formula & symmetry & functional & remark & E_mix (ref. Mg2CdTe3 and Mg2CdSe3, both Cmc21) [meV per atom] \\
\hline
Mg2CdTe2Se & Cmc2_1 & HSE06 & doubtful: it includes the strain energy of another functional's geometry & 16.77 \\
Mg2CdTeSe2 & P2_1 & HSE06 & doubtful: it includes the strain energy of another functional's geometry & 12.21 \\